Computed values

At the HSEsol level, BeZn2Te3 (P3m1) (at 0.5 GPa) shows a calculated smallest valence-to-conduction band gap at the same k-point of 2.786 eV.
According to r²SCAN, Zr2Pt2SnSi (R3m) has a calculated smallest valence-to-conduction band gap at the same k-point of 1.569 eV.